With PBEsol, we obtain for PdTe5 (space group P2/m) a DOS near E_F (about ±0.4 eV) of 0.452 states/eV per atom. With LDA, we obtain for Co2 Fe9 Pt1 (space group P4/mmm, No. 123) a DOS near E_F (about ±0.4 eV) of 0.950 states/eV per atom, a spin polarisation in the vicinity of the Fermi level of -19.38 % and a largest local spin magnetic moment μ_spin of 2.533 μB. With LDA, we obtain for Ca1 Cd1 Pd1 (space group Pnma, No. 62) a DOS near E_F (about ±0.4 eV) of 0.420 states/eV per atom. With r²SCAN+SOC, we obtain for Be substituting for Si in YSi2 (space group P6/mmm) (1 in 16) a DOS near E_F (about ±0.4 eV) of 0.485 states/eV per atom. With MS-B86bl, we obtain for a neutral vacancy on the Pd sublattice in As2 Ba1 La1 Pd2 (space group P-3m1, No. 164) (24-atom supercell) a DOS near E_F (about ±0.4 eV) of 0.336 states/eV per atom. With r2SCAN, we obtain for Cu3 Pt1 (space group I4/mmm, No. 139) a DOS near E_F (about ±0.4 eV) of 0.345 states/eV per atom. With HSE12, we obtain for HfMo11Ge4 (space group C2) (middle pair) a DOS near E_F (about ±0.4 eV) of 0.365 states/eV per atom. Calculations on Ti1 V2 (space group P6_3/mmc, No. 194) with r2SCAN yield a DOS near E_F (about ±0.4 eV) of 1.888 states/eV per atom. With PBEsol, we obtain for a neutral vacancy on the Sc sublattice (11-fold site) in Ni2 Rh1 Sc4 (space group R-3m, No. 166) (28-atom supercell) a DOS near E_F (about ±0.4 eV) of 0.676 states/eV per atom. Calculations on a neutral vacancy on the Nb sublattice in Nb1 Sb1 Zr1 (space group Pnma, No. 62) (24-atom supercell) with SOGGA11 yield a DOS near E_F (about ±0.4 eV) of 0.524 states/eV per atom. Calculations on a Ga-for-Zn substitution in Ru1 Y1 Zn2 (space group I4/mmm, No. 139) (substituted fraction x = 1/16) with r²SCAN+SOC yield a DOS near E_F (about ±0.4 eV) of 0.374 states/eV per atom. With vdW-DF-cx, we obtain for C4 Si1 Ta1 Ti2 (space group P3m1, No. 156) a DOS near E_F (about ±0.4 eV) of 0.249 states/eV per atom. Calculations on a neutral Ba vacancy (14-fold site) in Ba3Cu3Si2 (space group R-3m) (32-atom cell) with r2SCAN yield a DOS near E_F (about ±0.4 eV) of 0.335 states/eV per atom. With rev-vdW-DF2, we obtain for Co3 Fe2 Mn1 Pt4 (space group P2/m, No. 10) a DOS near E_F (about ±0.4 eV) of 1.257 states/eV per atom, a spin polarisation in the vicinity of the Fermi level of -35.01 % and a largest local spin magnetic moment μ_spin of 3.149 μB. Calculations on Al3 Ir1 Rh2 (space group P4/mmm, No. 123) with LAK yield a DOS near E_F (about ±0.4 eV) of 0.274 states/eV per atom. Calculations on Sr9In3O2 (space group P-3m1) with PBEsol+D3(BJ) yield a DOS near E_F (about ±0.4 eV) of 0.815 states/eV per atom.